Task: estimate the r2SCAN result for intermetallic Fe₆Co₂Rh₃Ga (P2/m, monoclinic).
Answer: incompressibility 203 GPa

Task: estimate the r2SCAN result for Ti₄B₂N (Pmn2₁, orthorhombic).
Answer: incompressibility 207 GPa

Q: What does r2SCAN+rVV10 give for GeS2 (I-4)?
A: The incompressibility is 12 GPa.
In experiments on GeS2 (amorphous), the bulk modulus is 13.5 GPa.

Q: What does r2SCAN+rVV10 give for K3AlSb2 (Ibam)?
A: The incompressibility is 17 GPa.

Task: estimate the r2SCAN result for MnWN₂ (manganese tungsten nitride) (R3m, rhombohedral).
Answer: incompressibility 260 GPa

Q: What does r2SCAN give for Cr2CAs (R-3m)?
A: The incompressibility is 167 GPa.

Q: What does r2SCAN+U give for pyrochlore WO₃?
A: The incompressibility is 138 GPa.
Measurements on WO3 (P21/c) find a bulk modulus of 27 GPa.

Q: What does r2SCAN+rVV10 give for Ga₈O₁₈B₄ (Cm, monoclinic)?
A: The incompressibility is 147 GPa.

Task: estimate the r2SCAN result for Mn₃Hf₂SiH₃ (R3m, rhombohedral).
Answer: incompressibility 142 GPa

Task: estimate the r2SCAN+U result for AlV₃O₆ (aluminum vanadium oxide) (Ia3̄, cubic).
Answer: incompressibility 216 GPa

Q: What does r2SCAN give for La₃TiP₅ (lanthanum titanium phosphide) (P6₃/mcm, hexagonal)?
A: The incompressibility is 80 GPa.

Q: What does r2SCAN give for Zr₃Nb₂Ge₃ (zirconium niobium germanide) (P4bm, tetragonal)?
A: The incompressibility is 149 GPa.

Q: What does r2SCAN give for Y₃SnAs₂ (yttrium tin arsenide) (P3̄m1, trigonal)?
A: The incompressibility is 72 GPa.

Task: estimate the r2SCAN result for V₈La₄Li₆NaO₂₄ (Pmm2, orthorhombic).
Answer: incompressibility 174 GPa

Task: estimate the r2SCAN+U result for CeMnCl6 (P2/c).
Answer: incompressibility 19 GPa

Q: What does r2SCAN give for HfTiWAu (P4/nmm)?
A: The incompressibility is 169 GPa.

Task: estimate the r2SCAN+U result for BeMo2O4 (Ima2).
Answer: incompressibility 183 GPa

Task: estimate the r2SCAN result for CuZr2S4 (Fd-3m).
Answer: incompressibility 95 GPa

Task: estimate the PBEsol result for intermetallic ZrTa₃Fe₇Co (P3m1, trigonal).
Answer: incompressibility 221 GPa

Q: What does r2SCAN+rVV10 give for Pb₃Zn₂S₄ (lead zinc sulfide) (R3̄m, rhombohedral)?
A: The incompressibility is 59 GPa.

Q: What does r2SCAN+rVV10 give for Cu₂OF₂ (C2/c, monoclinic)?
A: The incompressibility is 120 GPa.

Q: What does r2SCAN+U give for SrCu₂O₃ (strontium copper oxide) (Cmmm, orthorhombic)?
A: The incompressibility is 108 GPa.

Q: What does r2SCAN give for intermetallic TaPt₂ (I4/mmm, tetragonal)?
A: The incompressibility is 271 GPa.

Q: What does revTPSS give for TaReB (Pmma)?
A: The incompressibility is 337 GPa.